Calculated properties

1. HfZrCoSi2(0 1 0) surface [C2/m], 7.7 Å slab: r²SCAN mean distance to the nearest neighbour 2.428 Å, distance between the film's outermost nuclei 6.293 Å, shortest distance between two atoms 2.164 Å
2. Sc3Pt2, (10-10)-oriented film, roughly 12 angstroms thick: HSE theoretical band gap 0.0 eV